Computed values

crystal; case; functional; remark; result
hydroxylated monoclinic ZrO₂ (1̄11) facet with 4.5 μ-OH groups per nm²; "surface Zr atom (bonded to 6 O, and to N of the adsorbate; 1.7 Å below the adsorbate-free surface's top heavy atom) beside the adsorbed product of the step OH* + aniline → NHPh* + H2O, areal coverage of 0.75 per square nanometer"; PBEsol ΔSCF on r²SCAN+rVV10 geometries; "its lab check passed, but had no case like this; the product may have lower forms; less sure for a transition metal in a compound"; Zr 3d5/2 chemical shift referenced to the substrate's own Zr 3d5/2 line -0.32 eV
(0001) face of low quartz (α-SiO₂), terminated by geminal silanols at 9.7 per nm²; Zr atom (bonded to 4 Cl, and to 2 O of the surface) of intact adsorbed ZrCl4, areal coverage of 0.70 per square nanometer; HSE06 ΔSCF on r²SCAN+rVV10 geometries; "not checked against measurements; less sure for a transition metal in a compound"; shift in Zr 3d5/2 core ionisation energy relative to zirconium attached to 4 Cl in ZrCl₄ gas -1.25 eV